First-principles data

SrGe(AsO4)2 (C2/m) by r2SCAN shifted to the HSE06 gap => onset of direct absorption at 1 per μm 5.28 eV, calculated onset above band gap 0.32 eV, onset of direct absorption at 10 per μm 6.39 eV, direct absorption at 589 nm 0.00 per μm, efficiency of an ideal solar cell 0.5 μm thick by direct absorption 0.0 %